low-density non-crystalline InGaZnO4 (mass density 4.75 g/cm³), In atom (neighbours O at 2.02, 2.04, 2.10, 2.17 and 2.39 Å; nearest metal Zn at 2.95 Å; 4.6 Å from the defect) at interstitial H (charge 0; as H on metal; nearest metals In at 1.8 Å, Ga at 3.0 Å, Ga at 3.6 Å, Zn at 3.6 Å and Zn at 4.3 Å)
functional: LAK on r²SCAN geometries
remark: a learned potential made the glass; the structure isn't a minimum in HSE06; this form is never the stable one in HSE06
s-channel spin population in the atom's projector augmented-wave sphere: -0.003 electrons
atomic p spin population (PAW sphere): 0.001 electrons
d-orbital spin population in the atom's PAW sphere: 0.003 electrons

non-crystalline In–Ga–Zn oxide with [In]:[Ga]:[Zn] = 1:2:1, O atom (neighbours Ga at 1.85 Å (which has 3 O), Ga at 1.86 Å (4 O), Zn at 1.99 Å (4 O); 2.88 Å from the defect) at an O vacancy (charge +1; the missing O was bonded to 1 In, 2 Ga and 1 Zn; nearest metals Ga at 1.8 Å, In at 2.4 Å, Ga at 2.4 Å, Zn at 2.4 Å and Ga at 3.5 Å)
functional: HSE06 on r²SCAN geometries
remark: a learned potential made the glass; this form is never the stable one in HSE06
s-channel spin population in the atom's projector augmented-wave sphere: 0.006 electrons
atomic p spin population (PAW sphere): 0.063 electrons

amorphous ternary oxide containing indium and gallium in a mole ratio of 2 to 1, O atom (neighbours In at 2.06 Å (which has 5 O), In at 2.20 Å (6 O), In at 2.27 Å (6 O); 3.36 Å from the defect) at an O vacancy (charge +1; the missing O was bonded to 4 In; nearest metals In at 2.1 Å, In at 2.1 Å, In at 2.4 Å, In at 2.4 Å and Ga at 3.8 Å)
functional: LAK on r²SCAN geometries
remark: a learned potential made the glass; it may ionize in a larger cell
s-channel spin population in the atom's projector augmented-wave sphere: 0.004 electrons
atomic p spin population (PAW sphere): 0.057 electrons

amorphous ternary oxide containing indium and gallium in a mole ratio of 1 to 5, Ga atom (neighbours O at 1.88, 1.92, 1.93, 1.96 and 2.04 Å; nearest metal Ga at 2.87 Å; 5.18 Å from the defect) at interstitial H (charge 0; as a hydroxyl; nearest metals Ga at 2.1 Å, Ga at 2.4 Å, In at 2.7 Å, Ga at 2.7 Å and Ga at 3.3 Å)
functional: HSE06 on r²SCAN geometries
remark: a learned potential made the glass; this form is never the stable one in HSE06
s-channel spin population in the atom's projector augmented-wave sphere: 0.004 electrons
atomic p spin population (PAW sphere): 0.004 electrons
d-orbital spin population in the atom's PAW sphere: 0.001 electrons

amorphous ternary oxide containing indium and zinc in a mole ratio of 1 to 1, In atom (neighbours O at 2.06, 2.15, 2.18, 2.23 and 2.26 Å; nearest metal Zn at 3.03 Å; 2.23 Å from the defect) at an O vacancy (charge +1; the missing O was bonded to 2 In and 1 Zn; nearest metals In at 2.0 Å, Zn at 2.1 Å, In at 2.2 Å, In at 3.1 Å and In at 3.3 Å)
functional: r²SCAN
remark: a learned potential made the glass; it may ionize in a larger cell; this form is never the stable one in HSE06
s-channel spin population in the atom's projector augmented-wave sphere: 0.006 electrons
atomic p spin population (PAW sphere): 0.005 electrons
d-orbital spin population in the atom's PAW sphere: 0.004 electrons

amorphous ternary oxide containing gallium and zinc in a mole ratio of 5 to 1, O atom (neighbours Ga at 1.84 Å (which has 4 O), Ga at 1.87 Å (5 O), Ga at 1.94 Å (3 O); 2.93 Å from the defect) at an O vacancy (charge +1; the missing O was bonded to 3 Ga; nearest metals Ga at 1.6 Å, Ga at 2.0 Å, Ga at 2.1 Å, Zn at 3.1 Å and Ga at 3.1 Å)
functional: HSE06 on r²SCAN geometries
remark: a learned potential made the glass; this form is never the stable one in HSE06
s-channel spin population in the atom's projector augmented-wave sphere: 0.009 electrons
atomic p spin population (PAW sphere): 0.041 electrons

amorphous Ga2O3, Ga atom (neighbours O at 1.90, 1.94, 1.95, 1.97 and 1.98 Å; nearest metal Ga at 2.76 Å; 4.47 Å from the defect) at an O vacancy (charge +1; the missing O was bonded to 3 Ga; nearest metals Ga at 1.9 Å, Ga at 2.3 Å, Ga at 2.9 Å, Ga at 3.2 Å and Ga at 3.5 Å)
functional: LAK on r²SCAN geometries
remark: a learned potential made the glass; this form is never the stable one in HSE06
s-channel spin population in the atom's projector augmented-wave sphere: 0.001 electrons
atomic p spin population (PAW sphere): -0.001 electrons
d-orbital spin population in the atom's PAW sphere: 0.000 electrons

amorphous In-Ga-Zn oxide (In:Ga:Zn = 1:3:2), Ga atom (neighbours O at 1.84, 1.88, 1.90, 2.09 and 2.10 Å; nearest metal Zn at 3.04 Å; 4.66 Å from the defect) at an O vacancy holding one H (charge 0; as H on metal; the missing O was bonded to 1 In and 2 Ga; nearest metals Ga at 1.6 Å, Ga at 1.9 Å, In at 2.5 Å, Zn at 3.3 Å and In at 3.5 Å)
functional: LAK on r²SCAN geometries
remark: a learned potential made the glass; it may ionize in a larger cell; this form is never the stable one in HSE06
s-channel spin population in the atom's projector augmented-wave sphere: 0.004 electrons
atomic p spin population (PAW sphere): 0.004 electrons
d-orbital spin population in the atom's PAW sphere: 0.001 electrons

amorphous Ga-Zn oxide (Ga:Zn = 1:2), Zn atom (neighbours O at 1.90, 1.95, 2.02 and 2.08 Å; nearest metal Zn at 2.99 Å; 4.97 Å from the defect) at an O vacancy (charge +1; the missing O was bonded to 2 Ga and 2 Zn; nearest metals Ga at 1.7 Å, Zn at 2.4 Å, Zn at 2.7 Å, Ga at 2.9 Å and Zn at 3.3 Å)
functional: r²SCAN
remark: a learned potential made the glass; it may ionize in a larger cell; this form is never the stable one in HSE06
s-channel spin population in the atom's projector augmented-wave sphere: 0.001 electrons
atomic p spin population (PAW sphere): 0.001 electrons
d-orbital spin population in the atom's PAW sphere: 0.001 electrons

amorphous In-Zn oxide (In:Zn = 1:3), O atom (neighbours Zn at 2.02 Å (which has 4 O), Zn at 2.03 Å (4 O), Zn at 2.10 Å (4 O), Zn at 2.14 Å (4 O), Zn at 2.29 Å (5 O); H at 2.13 Å; 2.13 Å from the defect) at interstitial H (charge 0; as H on metal; nearest metals Zn at 1.7 Å, Zn at 2.0 Å, Zn at 2.0 Å, Zn at 2.7 Å and Zn at 3.1 Å)
functional: LAK on r²SCAN geometries
remark: a learned potential made the glass; the structure isn't a minimum in HSE06; this form is never the stable one in HSE06
s-channel spin population in the atom's projector augmented-wave sphere: 0.006 electrons
atomic p spin population (PAW sphere): 0.161 electrons

amorphous ternary oxide containing indium and zinc in a mole ratio of 2 to 1, In atom (neighbours O at 2.06, 2.12, 2.14 and 2.38 Å; nearest metal Zn at 2.93 Å; 1.84 Å from the defect) with the most spin in its sphere at an O vacancy (charge +1; the missing O was bonded to 3 In; nearest metals In at 1.8 Å, In at 2.3 Å, In at 3.4 Å, In at 3.6 Å and In at 3.7 Å)
functional: HSE06 on r²SCAN geometries
remark: a learned potential made the glass; it may ionize in a larger cell; this form is never the stable one in HSE06
s-channel spin population in the atom's projector augmented-wave sphere: 0.136 electrons
atomic p spin population (PAW sphere): 0.075 electrons
d-orbital spin population in the atom's PAW sphere: 0.005 electrons

amorphous ternary oxide containing indium and gallium in a mole ratio of 1 to 1, O atom (neighbours Ga at 1.79 Å (which has 3 O), In at 2.08 Å (6 O), In at 2.15 Å (5 O); 2.95 Å from the defect) at an O vacancy (charge +1; the missing O was bonded to 1 In and 2 Ga; nearest metals In at 1.5 Å, Ga at 1.8 Å, Ga at 3.5 Å, Ga at 3.5 Å and In at 3.5 Å)
functional: LAK on r²SCAN geometries
remark: a learned potential made the glass; this form is never the stable one in HSE06
s-channel spin population in the atom's projector augmented-wave sphere: 0.003 electrons
atomic p spin population (PAW sphere): 0.058 electrons

amorphous ternary oxide containing gallium and zinc in a mole ratio of 1 to 5, O atom (neighbours Ga at 1.84 Å (which has 3 O), Ga at 1.93 Å (5 O), Zn at 2.10 Å (4 O), Zn at 2.17 Å (4 O); 2.33 Å from the defect) at an O vacancy (charge +1; the missing O was bonded to 1 Ga and 3 Zn; nearest metals Ga at 1.7 Å, Zn at 1.9 Å, Zn at 2.5 Å, Zn at 2.7 Å and Ga at 3.2 Å)
functional: HSE06 on r²SCAN geometries
remark: a learned potential made the glass; this form is never the stable one in HSE06
s-channel spin population in the atom's projector augmented-wave sphere: 0.007 electrons
atomic p spin population (PAW sphere): 0.065 electrons

amorphous ternary oxide containing gallium and zinc in a mole ratio of 1 to 1, Ga atom (neighbours O at 1.83, 1.84, 1.86 and 1.91 Å; nearest metal Zn at 3.05 Å; 2.6 Å from the defect) at interstitial H (charge 0; as H on metal; nearest metals Zn at 1.8 Å, Ga at 2.6 Å, Ga at 2.7 Å, Ga at 2.8 Å and Ga at 2.9 Å)
functional: r²SCAN
remark: a learned potential made the glass; this form is never the stable one in HSE06
s-channel spin population in the atom's projector augmented-wave sphere: -0.002 electrons
atomic p spin population (PAW sphere): -0.003 electrons
d-orbital spin population in the atom's PAW sphere: -0.001 electrons

amorphous ternary oxide containing gallium and zinc in a mole ratio of 2 to 1, Zn atom (neighbours O at 1.93, 1.94 and 2.03 Å; nearest metal Ga at 2.64 Å; 3.05 Å from the defect) at an O vacancy holding one H (charge 0; as H on metal; the missing O was bonded to 2 Ga and 1 Zn; nearest metals Ga at 1.9 Å, Ga at 2.0 Å, Zn at 2.1 Å, Ga at 2.6 Å and Zn at 3.1 Å)
functional: r²SCAN
remark: a learned potential made the glass; this form is never the stable one in HSE06
s-channel spin population in the atom's projector augmented-wave sphere: 0.040 electrons
atomic p spin population (PAW sphere): 0.047 electrons
d-orbital spin population in the atom's PAW sphere: 0.017 electrons

amorphous In-Ga-Zn oxide (In:Ga:Zn = 2:3:1), In atom (neighbours O at 2.07, 2.10, 2.11, 2.12 and 2.20 Å; nearest metal Ga at 3.11 Å; 5.01 Å from the defect) at an O vacancy (charge +1; the missing O was bonded to 3 In; nearest metals In at 1.7 Å, In at 2.2 Å, In at 2.3 Å, Ga at 3.1 Å and Zn at 3.4 Å)
functional: LAK on r²SCAN geometries
remark: a learned potential made the glass; this form is never the stable one in HSE06
s-channel spin population in the atom's projector augmented-wave sphere: 0.004 electrons
atomic p spin population (PAW sphere): 0.003 electrons
d-orbital spin population in the atom's PAW sphere: 0.001 electrons

non-crystalline In–Ga–Zn oxide with [In]:[Ga]:[Zn] = 2:2:1, O atom (neighbours Ga at 1.88 Å (which has 4 O), Ga at 1.90 Å (5 O), Zn at 2.03 Å (5 O); H at 2.10 Å; 2.1 Å from the defect) at interstitial H (charge 0; as H on metal; nearest metals Zn at 1.7 Å, Ga at 1.9 Å, In at 2.9 Å, Ga at 3.1 Å and In at 3.1 Å)
functional: HSE06 on r²SCAN geometries
remark: a learned potential made the glass; the structure isn't a minimum in HSE06; this form is never the stable one in HSE06
s-channel spin population in the atom's projector augmented-wave sphere: 0.007 electrons
atomic p spin population (PAW sphere): 0.144 electrons

non-crystalline In–Ga–Zn oxide with [In]:[Ga]:[Zn] = 1:3:6, Zn atom (neighbours O at 1.93, 1.95, 1.98 and 2.16 Å; nearest metal Ga at 2.76 Å; 4.8 Å from the defect) at an O vacancy (charge +1; the missing O was bonded to 2 Ga and 2 Zn; nearest metals Ga at 1.8 Å, Zn at 2.2 Å, Zn at 2.4 Å, Ga at 3.0 Å and Zn at 3.1 Å)
functional: LAK on r²SCAN geometries
remark: a learned potential made the glass; it may ionize in a larger cell; this form is never the stable one in HSE06
s-channel spin population in the atom's projector augmented-wave sphere: 0.007 electrons
atomic p spin population (PAW sphere): 0.005 electrons
d-orbital spin population in the atom's PAW sphere: 0.003 electrons

non-crystalline In–Ga–Zn oxide with [In]:[Ga]:[Zn] = 1:1:4, In atom (neighbours O at 2.09, 2.13, 2.13, 2.14 and 2.18 Å; nearest metal Zn at 3.02 Å; 2.79 Å from the defect) at interstitial H (charge 0; as H on metal; nearest metals Zn at 1.7 Å, In at 2.0 Å, Zn at 2.7 Å, In at 2.8 Å and Zn at 3.2 Å)
functional: HSE06 on r²SCAN geometries
remark: a learned potential made the glass; the structure isn't a minimum in HSE06; this form is never the stable one in HSE06
s-channel spin population in the atom's projector augmented-wave sphere: -0.002 electrons
atomic p spin population (PAW sphere): -0.003 electrons
d-orbital spin population in the atom's PAW sphere: -0.001 electrons

amorphous ternary oxide containing indium and gallium in a mole ratio of 1 to 2, O atom (neighbours Ga at 1.86 Å (which has 3 O), Ga at 1.89 Å (4 O), In at 2.20 Å (6 O); 3.07 Å from the defect) at an O vacancy (charge +1; the missing O was bonded to 4 Ga; nearest metals Ga at 1.9 Å, Ga at 2.3 Å, Ga at 2.3 Å, Ga at 2.4 Å and Ga at 3.2 Å)
functional: HSE06 on r²SCAN geometries
remark: a learned potential made the glass; this form is never the stable one in HSE06
s-channel spin population in the atom's projector augmented-wave sphere: 0.004 electrons
atomic p spin population (PAW sphere): 0.059 electrons

non-crystalline In–Ga–Zn oxide with [In]:[Ga]:[Zn] = 1:1:2, O atom (neighbours Ga at 1.80 Å (which has 3 O), Zn at 1.94 Å (4 O), Zn at 1.96 Å (4 O); 3.21 Å from the defect) at an O vacancy (charge +1; the missing O was bonded to 1 In, 1 Ga and 2 Zn; nearest metals Zn at 1.8 Å, Ga at 1.9 Å, In at 2.2 Å, Zn at 2.4 Å and In at 3.4 Å)
functional: r²SCAN
remark: a learned potential made the glass; it may ionize in a larger cell; this form is never the stable one in HSE06
s-channel spin population in the atom's projector augmented-wave sphere: 0.003 electrons
atomic p spin population (PAW sphere): 0.066 electrons

non-crystalline In–Ga–Zn oxide with [In]:[Ga]:[Zn] = 5:1:6, In atom (neighbours O at 2.07, 2.07, 2.09 and 2.13 Å; H at 2.28 Å; nearest metal Zn at 3.22 Å; 2.28 Å from the defect) at interstitial H (charge 0; as H on metal; nearest metals Zn at 1.7 Å, In at 2.3 Å, In at 2.5 Å, In at 3.1 Å and Zn at 3.2 Å)
functional: r²SCAN
remark: a learned potential made the glass; the structure isn't a minimum in HSE06; this form is never the stable one in HSE06
s-channel spin population in the atom's projector augmented-wave sphere: -0.006 electrons
atomic p spin population (PAW sphere): -0.002 electrons
d-orbital spin population in the atom's PAW sphere: 0.008 electrons

non-crystalline In–Ga–Zn oxide with [In]:[Ga]:[Zn] = 1:4:1, H atom (neighbours Ga at 2.20 Å (which has 3 O); nearest O at 2.68 and 2.76 Å; H at 0.771 Å) at an O vacancy holding two H (charge +1; as H2; the missing O was bonded to 3 Ga; nearest metals Ga at 1.9 Å, Ga at 2.4 Å, Ga at 2.8 Å, Ga at 3.0 Å and Ga at 3.2 Å)
functional: LAK on r²SCAN geometries
remark: a learned potential made the glass; this form is never the stable one in HSE06
s-channel spin population in the atom's projector augmented-wave sphere: -0.013 electrons

amorphous ternary oxide containing indium and zinc in a mole ratio of 1 to 2, O atom (neighbours Zn at 2.00 Å (which has 4 O), Zn at 2.03 Å (5 O), Zn at 2.04 Å (4 O), In at 2.19 Å (5 O); 2.38 Å from the defect) with the most spin in its sphere at interstitial H (charge 0; as H on metal; nearest metals Zn at 1.7 Å, Zn at 1.8 Å, Zn at 2.5 Å, Zn at 3.1 Å and In at 3.3 Å)
functional: LAK on r²SCAN geometries
remark: a learned potential made the glass; the structure isn't a minimum in HSE06; this form is never the stable one in HSE06
s-channel spin population in the atom's projector augmented-wave sphere: 0.004 electrons
atomic p spin population (PAW sphere): 0.160 electrons

amorphous ternary oxide containing indium and zinc in a mole ratio of 1 to 5, In atom (neighbours O at 2.09, 2.09, 2.10, 2.19 and 2.51 Å; nearest metal Zn at 3.16 Å; 4.92 Å from the defect) at an O vacancy (charge +1; the missing O was bonded to 2 In and 2 Zn; nearest metals In at 2.0 Å, Zn at 2.1 Å, In at 2.5 Å, Zn at 2.6 Å and Zn at 3.4 Å)
functional: HSE06 on r²SCAN geometries
remark: a learned potential made the glass; it may ionize in a larger cell; this form is never the stable one in HSE06
s-channel spin population in the atom's projector augmented-wave sphere: 0.003 electrons
atomic p spin population (PAW sphere): 0.001 electrons
d-orbital spin population in the atom's PAW sphere: 0.000 electrons